DFT results

Q: What does DFT-PBEsol give for tetragonal Y2Co2In (P4/mbm)?
A: The E_f is -0.3 eV/atom.

Task: estimate the PET-OMAD-S (machine-learned potential) result for rhombohedral Cd2Zn3Se3Te2 (R3m) (pressure: 2 GPa).
Answer: volume per atom 26 Å³/atom

Task: estimate the rVV10 result for Si2HCl5 (P21/c).
Answer: volume per atom 25 Å³/atom

Task: estimate the SevenNet-0 (machine-learned potential) result for Ru5Pt3 (C2/m).
Answer: lowest optical phonon frequency at Γ (imaginary shown as negative) -104.5 cm^-1

Task: estimate the DFT-PBEsol result for orthorhombic As3InS6 (Cmc21).
Answer: E_f -0.1 eV/atom

Task: estimate the rSCAN result for tetragonal Fe6GaGe (P4/mmm) (under biaxial strain of +1.5% in the (001) plane).
Answer: volume per atom 12 Å³/atom

Q: What does PET-MAD-S 1.6 (machine-learned potential) give for monoclinic CsRbK2Cl4 (P2/m)?
A: The E_f is -2.2 eV/atom.

Task: estimate the mBEEF result for rhombohedral YCuS2 (R-3m).
Answer: hole eff. mass (directional harmonic avg.) 0.711 mₑ